Calculated properties

PET-OMat-S (machine-learned potential) predicts that Nb4Ta (No. 69) has an E_f of 0.0 eV atom⁻¹. PET-OMat-S (machine-learned potential) gives Mg3AsH3 (No. 221) an E_f of 0.0 eV atom⁻¹. DFT (PBEsol) gives Ni4Pd2Co3Fe3 (No. 8) an E_f of 0.0 eV atom⁻¹. DFT (PBEsol) predicts that CrTa7N8 (No. 164) has an E_f of -1.1 eV atom⁻¹. PBE+U gives NiAgCaF6 (No. 163) an E_f of -2.6 eV atom⁻¹. rev-vdW-DF2 predicts that MoWSe4 (No. 11) (remark: doubtful: it includes the strain energy of another functional's geometry) has an E_f of -0.5 eV atom⁻¹. DFT (PBE) gives CuHgSTe (No. 160) an E_f of 0.0 eV atom⁻¹. RPBE gives AgSbTeSe (No. 160) (remark: doubtful: it includes the strain energy of another functional's geometry) an E_f of -0.1 eV atom⁻¹. r2SCAN meta-GGA gives Al3LuLa2O9 (No. 164) an E_f of -3.5 eV atom⁻¹. DFT (PBE) gives SnGaY (No. 189) an E_f of -0.5 eV atom⁻¹. optB88-vdW gives Ga8ScBa (No. 12) (remark: doubtful: it includes the strain energy of another functional's geometry) an E_f of -0.3 eV atom⁻¹. r2SCAN meta-GGA gives SnSbBr (No. 156) (remark: doubtful: it includes the strain energy of another functional's geometry) an E_f of -0.2 eV atom⁻¹.